Computed values

SevenNet-l3i5 (machine-learned potential) predicts that a (110)-oriented zinc-blende Si0.5Ge0.5 surface (17.8 Å film, hydrogen-capped) has a γ (relative to bulk and molecular H2) of 0.281 J/m^2.

PBEsol predicts that a (001)-oriented Ge surface (9.9 Å film, hydrogen-capped) has a γ (relative to bulk and molecular H2) of 0.601 J/m^2.

LDA predicts that the (10-10) surface of 4H-SiC in P63mc (8.0 Å film, hydrogen-capped) (remark: doubtful: it includes the strain energy of another functional's geometry) has a γ (relative to bulk and molecular H2) of -0.296 J/m^2.